Computed values

At the PBEsol level, the Co-decorated Σ3(111)/[1-10] coherent twin GB in fcc-Ir (substituting for Ir, 3.12 solute atoms per nm²) shows a magnetic moment of the Co solute of 1.47 μB.
According to PBEsol, Co at the Σ3 (112)[1-10] symmetric tilt grain boundary in fcc Rh (substituting for Rh, 1.41 solute atoms per nm²) has a magnetic moment of the Co solute of 1.58 μB.